Calculated properties

crystal; symmetry; case; measured; functional; remark; result
Ir2B; No. 194; (0001) surface; -; learned potential, on a structure that it relaxed and DFT didn't; -; adsorption energy of CO by a learned potential, on a structure that it relaxed and DFT didn't -1.94 eV
3R-silver iron oxide; -; neutral oxygen vacancy (V_{O}); -; r2SCAN+U; -; change of the net moment by a vacancy 0.00 μB
Sc5VRu6; No. 65; -; -; DFT (r2SCAN); -; volume 15.7 Å³/atom
CaFe2O4-type strontium yttrate; -; -; -; a learned potential, Reuss's bound at 300 K, on a structure that the potential relaxed and DFT didn't; -; Reuss bulk modulus at 300 K by a learned potential 120.4 GPa
InGa2N3; No. 36; -; -; evGW0 from r2SCAN; -; least direct gap by evGW0 2.39 eV
ZrNb2C2; Immm; (103) surface; -; DFT (r2SCAN); -; surface energy 2.15 J/m2
LaIrIn5; No. 123; -; -; DFT (r2SCAN); -; formation energy -0.53 eV/atom
CsCd(NO3)Br2; No. 194; -; -; r2SCAN+rVV10; -; theoretical band gap 3.81 eV
Ba2AgCd; No. 38; -; -; DFT (r2SCAN); -; formation energy -0.28 eV/atom
V12Ni; R-3m; -; -; DFT (r2SCAN); the magnetic order is undecided; magnetic moment 0.09 μB/atom
dinickel orthosilicate; No. 62; -; -; hybrid DFT (HSE06); -; magnetic moment 0.00 μB/atom
Ta4AlC3; P63/mmc; -; band gap = 0 eV (β, metallic, no gap); hybrid DFT (HSE06); -; theoretical band gap 0.00 eV